Simulation summary

- InGaP2 in #156: DFT (PBE) unit-cell parameter a 4.042 angstrom, c-axis lattice parameter 13.36 angstrom, mass per unit volume 4.333 g/cc, average nearest-neighbor distance ⟨d_NN⟩ 2.450 angstrom, shortest In–neighbor distance in the first coordination shell 2.522 angstrom, maximum first-shell bond length around indium 2.581 angstrom
- Mn3NiN in #123, uniaxial [110] strain of +0.5%: DFT (PBEsol) unit-cell parameter a 3.697 angstrom, c-axis lattice parameter 3.725 angstrom, mass per unit volume 7.748 g/cc, average nearest-neighbor distance ⟨d_NN⟩ 2.003 angstrom, shortest N–neighbor distance in the first coordination shell 1.848 angstrom, maximum first-shell bond length around nitrogen 1.862 angstrom
- TiWCo6 in P4/mmm, +2.25% biaxial strain in the (001) plane: DFT (PBE) unit-cell parameter a 5.171 angstrom, c-axis lattice parameter 3.512 angstrom, mass per unit volume 10.35 g/cc, average nearest-neighbor distance ⟨d_NN⟩ 2.530 angstrom, shortest Ti–neighbor distance in the first coordination shell 2.545 angstrom, maximum first-shell bond length around titanium 2.586 angstrom
- Mo10Ge3Si3 in #42: DFT (PBE) unit-cell parameter a 4.962 angstrom, unit-cell edge length b 13.81 angstrom, c-axis lattice parameter 13.88 angstrom, mass per unit volume 8.807 g/cc, average nearest-neighbor distance ⟨d_NN⟩ 2.540 angstrom, shortest Si–neighbor distance in the first coordination shell 2.534 angstrom
- Mg2CdZnS4 in I-42m, -2.4% biaxial strain in the (001) plane: DFT (PBE) unit-cell parameter a 5.575 angstrom, c-axis lattice parameter 11.63 angstrom, mass per unit volume 3.259 g/cc, average nearest-neighbor distance ⟨d_NN⟩ 2.404 angstrom, shortest Cd–neighbor distance in the first coordination shell 2.550 angstrom, maximum first-shell bond length around cadmium 2.550 angstrom
- GaBNP in P-6m2, at 1 GPa: PBE+D3(BJ) unit-cell parameter a 3.196 angstrom, c-axis lattice parameter 6.721 angstrom, mass per unit volume 3.506 g/cc, average nearest-neighbor distance ⟨d_NN⟩ 1.845 angstrom
- VCr2Ta3C6 in #143: DFT (PBE) unit-cell parameter a 5.114 angstrom, c-axis lattice parameter 5.721 angstrom, mass per unit volume 9.864 g/cc, average nearest-neighbor distance ⟨d_NN⟩ 2.022 angstrom
- Al8C3Si3 in #8, (001) plane strained biaxially by -1%: DFT (PBE) unit-cell parameter a 18.71 angstrom, unit-cell edge length b 3.125 angstrom, c-axis lattice parameter 7.565 angstrom, mass per unit volume 2.537 g/cc, average nearest-neighbor distance ⟨d_NN⟩ 2.144 angstrom, shortest C–neighbor distance in the first coordination shell 1.963 angstrom
- TiO2 in #152: DFT (PBEsol) unit-cell parameter a 5.712 angstrom, c-axis lattice parameter 6.273 angstrom, mass per unit volume 2.244 g/cc, average nearest-neighbor distance ⟨d_NN⟩ 1.808 angstrom [measured: TiO2 (rutile, P42/mnm): density = 4.2 g/cm³]
- Nb2CN in R-3m: DFT (PBE) unit-cell parameter a 3.154 angstrom, c-axis lattice parameter 15.50 angstrom, mass per unit volume 7.900 g/cc, average nearest-neighbor distance ⟨d_NN⟩ 2.206 angstrom, shortest Nb–neighbor distance in the first coordination shell 2.178 angstrom, maximum first-shell bond length around niobium 2.290 angstrom
- CoNiSi4 in #123, (001) plane strained biaxially by -2.4%: DFT (PBE) unit-cell parameter a 3.710 angstrom, c-axis lattice parameter 5.553 angstrom, mass per unit volume 4.997 g/cc, average nearest-neighbor distance ⟨d_NN⟩ 2.306 angstrom, shortest Si–neighbor distance in the first coordination shell 2.300 angstrom, maximum first-shell bond length around silicon 2.831 angstrom
- Cs2Tl3VO4 in #72: PBE+U unit-cell parameter a 6.521 angstrom, unit-cell edge length b 14.82 angstrom, c-axis lattice parameter 13.48 angstrom
- TlGaTi2S6 in #25, (001) plane strained biaxially by -0.8%: DFT (PBEsol) unit-cell parameter a 4.745 angstrom, mass per unit volume 4.039 g/cc
- ZrTi3Si4 in #11, uniaxial [010] strain of +1.5%: r2SCAN meta-GGA unit-cell parameter a 6.607 angstrom, unit-cell edge length b 3.731 angstrom, c-axis lattice parameter 10.15 angstrom, mass per unit volume 4.607 g/cc, average nearest-neighbor distance ⟨d_NN⟩ 2.515 angstrom, shortest Zr–neighbor distance in the first coordination shell 2.645 angstrom
- Zn2SeTe in Pm, Pm order with 56% unlike pairs: DFT (PBEsol) unit-cell parameter a 7.147 angstrom, unit-cell edge length b 4.141 angstrom, c-axis lattice parameter 10.11 angstrom, mass per unit volume 5.619 g/cc, average nearest-neighbor distance ⟨d_NN⟩ 2.486 angstrom, ∠(a, c) of the conventional cell 90.22 degrees
- Ni2InSb in Pmn21, +2% uniaxial strain along [100]: DFT (PBE) unit-cell parameter a 3.875 angstrom, unit-cell edge length b 6.130 angstrom, c-axis lattice parameter 5.728 angstrom, mass per unit volume 8.641 g/cc, average nearest-neighbor distance ⟨d_NN⟩ 2.580 angstrom, shortest Sb–neighbor distance in the first coordination shell 2.517 angstrom